Simulation summary

HSE06+D3 predicts that SeO2Cl2 in Fdd2, No. 43 (external pressure of 2 GPa) has a calculated bandgap energy of 4.19 eV. HSE06 gives KSnTe2 in I4/mcm, No. 140 a calculated bandgap energy of 0.00 eV. RS-DDH gives C9H9ClO3 in P21 (at 1.5 GPa) a calculated bandgap energy of 5.70 eV. PBEsol gives Nb2Fe7 in C2/m (on the lattice of Hf2Fe7) a calculated bandgap energy of 0.00 eV. HSE06 gives TiTaNb in P3m1, No. 156 a calculated bandgap energy of 0.00 eV. HSE06 predicts that Mn6Te5S in R32, No. 155 (remark: not the ground state; doubtful: it relaxed to a cell whose proportions differ from the given one's by over 8%) has a calculated bandgap energy of 0.81 eV. HSE06 gives ZnCoS2 in P-4m2 a calculated bandgap energy of 2.84 eV. r2SCAN+rVV10 predicts that HfSnPt2S8 in P2/m, No. 10 (remark: doubtful: the gap is so narrow that the bands may be crossed or inverted) has a calculated bandgap energy of 0.02 eV. r²SCAN predicts that BTe3O3F15 in P63/m, No. 176 (biaxial ε_∥ = +1.5%, (0001) plane) has a calculated bandgap energy of 5.28 eV. PBEsol predicts that Ta4Mo3Ir in Pmmm (+1.6% biaxial strain in the (001) plane) has a calculated bandgap energy of 0.00 eV. TPSS gives SrScAg2Ga2 in P-3m1, No. 164 a calculated bandgap energy of 0.00 eV. HSE06 gives C40 MoSi2 ((10-10) biaxial strain, ε_∥ = +1.6%, ε_⊥ = 0) a calculated bandgap energy of 0.57 eV. HSE06 predicts that Sc4PAsBi2 in Cmmm (P2/m order with 62% unlike pairs) has a calculated bandgap energy of 0.00 eV. HSE06+D3 gives C5H4N2O3S2 in P-1, No. 2 a calculated bandgap energy of 3.25 eV. PBEsol predicts that Pt5NiSnSi2 in I-4m2 (on the lattice of Pt5NiGeSi2) has a calculated bandgap energy of 0.00 eV. PBEsol gives LiVPb2O6 in R3, No. 146 a calculated bandgap energy of 0.30 eV. rSCAN predicts that beta-V2O5 in P21/m (+1% biaxial strain in the (001) plane) has a calculated bandgap energy of 1.63 eV. In the lab, unstrained V2O5 (Pmmn) shows a band gap of 2.1 eV. HSE06 predicts that AlCo2 in Fd-3m has a calculated bandgap energy of 0.00 eV. HSE06 gives Sr3PbO4 in Pm-3m, No. 221 (cell parameters taken from Sr3CaO4) a calculated bandgap energy of 2.04 eV. HSE06 predicts that Nb3Cr2Mo4 in P-3m1, No. 164 has a calculated bandgap energy of 0.00 eV. PBEsol predicts that MoMnGaC in P-3m1, No. 164 has a calculated bandgap energy of 0.00 eV. HSEsol predicts that Sn4Hg2S3Te3 in Pm, No. 6 (external pressure of 3 GPa) has a calculated bandgap energy of 0.72 eV. HSE06 gives Cr3Au5 in Cmmm, No. 65 (external pressure of 4 GPa) (remark: not the ground state) a calculated bandgap energy of 0.00 eV. CAM-B3LYP gives Ge4SO7 in R3, No. 146 a calculated bandgap energy of 4.25 eV. DD-PBE0 predicts that C5H7N11O6 in P-1, No. 2 (external pressure of 2 GPa) has a calculated bandgap energy of 4.39 eV. evGW0@r2SCAN predicts that Na3TaF8 in C2/c (+2% biaxial strain in the (100) plane, other dimensions held) has a calculated bandgap energy of 10.01 eV. SOGGA11 predicts that Rb2CdGeSe4 in I-4 has a calculated bandgap energy of 2.34 eV. HSE06 gives La2YCu3O6 in C2/m, No. 12 a calculated bandgap energy of 3.88 eV. LDA gives TaW3Se8 in Imm2, No. 44 (+0.5% strain applied along the [100] axis) a calculated bandgap energy of 0.00 eV. r²SCAN predicts that In5GaP2As4 in P4mm, No. 99 (external pressure of 4.5 GPa) has a calculated bandgap energy of 0.00 eV. HSE06 gives In3Al4P4As3 in R3m, No. 160 a calculated bandgap energy of 1.36 eV. MS0 gives NdPt2SiGe in I4mm, No. 107 (sheared by +2.4% between the [001] and [100] axes) a calculated bandgap energy of 0.00 eV.